Simulation summary

crystal  system  functional  remark  result
clean rutile-TiO2(110) slab  C atom (in CH3O; bonded to 3 H and O) of the adsorbed product of the step MeOH → OMe* + H* (MeOH dissociates at a bond to H), coverage 0.87 per nm²  PBEsol ΔSCF on r2SCAN+rVV10 geometries  not checked against measurements; the product may have lower forms  binding-energy shift of the C 1s XPS peak relative to C attached to 3 H and one O in gaseous methyl alcohol -0.64 eV
fluorinated (001) surface of monoclinic HfO2 with a bridging F coverage of 7.6 nm⁻²  C atom (bonded to 4 F) of intact adsorbed CF4, coverage 0.95 per nm²  r2SCAN ΔSCF on r2SCAN+rVV10 geometries  not checked against measurements; one of several forms of this termination; the surface is metastable, as it has a lower form  C 1s core-level shift with respect to C bound to 4 F atoms in gaseous CF4 -0.32 eV; ΔBE_initial(C 1s) vs. C bonded to 4 F in CF4(g) 0.90 eV; screening contribution to the C 1s binding energy shift with respect to C bound to 4 F atoms in gaseous CF4 -1.22 eV
SiO2/4H-SiC(1-100) interface  C atom (bonded to 1 C at 1.51 Å and 3 Si at 1.94 to 1.98 Å; bonded to the added C; 1.1 Å into the 4H-SiC from the interface) at interstitial C (charge +1; spin moment 1 μB; 0.9 Å into the 4H-SiC from the interface) in a stack  PBEsol ΔSCF on HSE06 geometries  atoms' shifts narrowly missed their lab check; one small model of the interface; the mean of any spin-split line; includes a wider rearrangement of the stack; atoms move off their sites  ΔE_B(C 1s) relative to the mean E_B inside the 4H-SiC without the defect 1.52 eV
pristine (010) facet of β-phase Ga2O3  C atom (in C2H6N; bonded to 3 H and N; one of 2 alike) of reacted SiMe2(NMe2)2 (split into C4H12NSi (on Ga and O) and C2H6N (on Ga)), coverage 0.73 per nm²  PBEsol ΔSCF on r2SCAN+rVV10 geometries  not checked against measurements; the surface is metastable, as it has a lower form; other products may be lower  C 1s CLS (ref.: C bonded to 3 H and 1 N in BDMADMS gas) 0.21 eV